First-principles data

rhombohedral Al2CTe (11-20) in R3m, 7.3 Å thick film by PBE => valence band maximum below the vacuum level 4.65 eV
3R-molybdenum disulphide, isolated sheet, 3L by non-SCC DFTB+LJ (tight binding) => hole effective mass (harmonic mean over directions) 0.611 m0
BiSbSnTe4, neutral point defect Bi_{Sn} in a sheet, simulation box of 28 atoms by PBE (remark: doubtful: the moment doesn't fit the electron count, so bands are partly filled on this k-mesh) => net magnetic moment of the simulation cell (spin only) 0.725 μB, maximum site-projected spin moment 0.079 μB
monoclinic InO7ScSi2 in C2, point defect Cd_{In}, sublattice concentration 1/4 by PBEsol => net magnetic moment of the simulation cell (spin only) 1 μB, maximum site-projected spin moment 0.115 μB